Computed values

Si on C's site next to interstitial C in 4H-SiC [P63mc] (4H polytype, charge +1, spin 1/2, on the quasi-cubic site of C, about Cs symmetry, nucleus: Si with 1 C at 1.90 Å and 4 Si at 2.18 to 2.33 Å, part of the defect, 1.9 Å from the atom with the most spin) was studied in HSE06 (remark: this charge is never the stable one; the isotropic part lacks core polarization), where its isotropic hyperfine interaction with the ²⁹Si nucleus equals 24.5 MHz and its silicon-29 dipolar hyperfine coupling constant (A∥ − A_iso)/2 equals -2.60 MHz.